Ag2H2F5 (Immm), (010) surface, 7.2 Å film by HSE06 (remark: doubtful: it includes the strain energy of another functional's geometry) -> E_surf 0.1 J/m²
BaCd (Pm-3m), (110) surface, 8.8 Å film by PBEsol -> E_surf 0.5 J/m²
rhombohedral TiNb3C3 (R3m, No. 160), (11-20)-oriented surface, slab thickness = 7.7 Å by HSEsol (remark: doubtful: it includes the strain energy of another functional's geometry) -> E_surf 3.5 J/m²
LaBiO3 (Pnma), (100) surface, 6.5 Å film by r²SCAN -> E_surf 0.7 J/m²
ZrMoGe (Pnma), (100) surface, 14.0 Å film by LDA (remark: doubtful: it includes the strain energy of another functional's geometry) -> E_surf 2.9 J/m²
tetragonal PdNi4 (I4/mmm, No. 139), (101)-oriented surface, slab thickness = 10.1 Å by MEAM (force field) -> E_surf 1.9 J/m²
rhombohedral YLuO3 (R-3, No. 148), (0001)-oriented surface, slab thickness = 19.8 Å by r²SCAN -> E_surf 1.6 J/m²
tetragonal Hf2Ge (I4/mcm, No. 140), (100)-oriented surface, slab thickness = 13.1 Å by SevenNet-l3i5 (machine-learned potential) -> E_surf 2.1 J/m²